## CH3CHCH2(ads) → CH2CHCH2(ads) + H(ads) on Si-terminated PtSi(011), axes b < a < c, at an Pt precoverage of 12.7 nm⁻², A = 1.58 nm²
rev-vdW-DF2 results
remark: the layer has a lower arrangement that the search missed; the surface itself rearranges; counts from the reactant's rearranged layer; the layer is metastable
C-H distance in the transition state (breaking bond): 1.56 Å
magnitude of the transition state's imaginary frequency (rigid slab): 969 cm-1
net Bader charge on the adsorbate in the transition state: 0.11 e
zero-point correction to the forward barrier: -0.15 eV

## m-HfO2(-111) fluorinated to 18.3 F per nm², ligand transfer F* + AlCl3 → Cl* + AlFCl2, which hands Cl to a top Hf atom (originally bonded to 5 F and 3 O), cell area 1.31 nm²
HSE06-D3(BJ)//r2SCAN+rVV10 results
remark: not checked against measurements; the starting site has a lower form; the surface is metastable, as it has a lower form
energy of the most strongly bound state found (relative to the separated reactants): -1.89 eV

## non-crystalline In-Zn oxide of metal composition In:Zn = 1:2, O atom (bonded to 1 In and 3 Zn; to 2 In and 2 Zn without the defect; 3.62 Å from the defect) at interstitial H (charge -1; as a hydroxyl; nearest metals In at 2.5 Å, In at 2.6 Å, In at 2.8 Å, In at 2.9 Å and In at 3.3 Å)
r2SCAN results
remark: not checked against measurements; a learned potential made the glass; metals trap two of the electrons, and in HSE06 such forms are almost never as stable as charge +1; includes a lasting rearrangement of the glass; without the cell's charged background, about 0.2 eV higher per unit of positive charge; with the core hole its sign may differ
initial-state O 1s binding-energy shift (relative to its element's mean in the defect-free film): -0.37 eV
initial-state O 1s binding-energy shift (relative to the same atom without the defect): -0.21 eV

## non-crystalline In-Ga oxide of metal composition In:Ga = 2:1, O atom (bonded to 3 In at 2.07 to 2.09 Å), quenched, defect-free, sample ID 6
LAK on r2SCAN geometries results
remark: such values missed their lab check; a learned potential made the glass
quadrupole coupling C_Q of ¹⁷O: 4.08 MHz